1. Zr2PdSi2 [P4/mbm]: SevenNet-l3i5 (machine-learned potential) bulk modulus K 139 GPa
2. cubic HfO2 [Fm-3m]: DFT (PBEsol) crystallographic density D_x 11.05 g/cc, average nearest-neighbor distance ⟨d_NN⟩ 2.174 Å, lattice constant a 5.020 Å, average of the 8 shortest interatomic distances from the Hf site 2.174 Å; vs measured: density = 10.3 g/cm³ (fluorite, high-temperature phase), a = 5.125 Å (cubic)
3. MoCa2O5 [I4mm, #107]: DFT (r2SCAN) heat of formation -2.65 eV atom⁻¹
4. GaCdPt4Y2 [P-3m1, #164]: DFT (r2SCAN) DOS near E_F (about ±0.2 eV) 0.412 states/eV per atom